[rev-vdW-DF2] Mo(C6H6)(CO)2* → Mo(C6H6)(CO)* + CO* on Mo(110) (remark: this method puts whole depositions too far uphill; close to its periodic image, so may depend on the cell's size): reaction energy (each species adsorbed separately) = -0.06 eV
[optB88-vdW//rev-vdW-DF2] CH3* + O* -> CH2* + OH* on Ru (0001) (remark: not checked against measurements): reaction energy (each species adsorbed separately) = 0.57 eV